According to r²SCAN, CsCl-type MgSc (+1.6% uniaxial strain along [110]) has a volume of 23.5 Å³/atom. According to PBE, CsTlBr3 [Pm-3m] has a density of 4.740 g/cm³, a mean distance to the nearest neighbour of 3.177 Å, a lattice constant a of 5.869 Å and a mean distance from the Br site to its 2 nearest neighbours of 2.934 Å. At the PBE level, a nanosheet of HfTaSe4 (+1% biaxial strain in its plane) shows a mean distance to the nearest neighbour of 2.637 Å, a height between the outermost atoms of 3.233 Å, a shortest distance from Se to its first shell of neighbours of 2.624 Å and a longest distance from Se to its first shell of neighbours of 2.685 Å. At the LDA level, rhombohedral Zn6AlBi [R-3m, no. 166] shows a density of states within about 0.2 eV of the Fermi level of 0.359 states/eV per atom.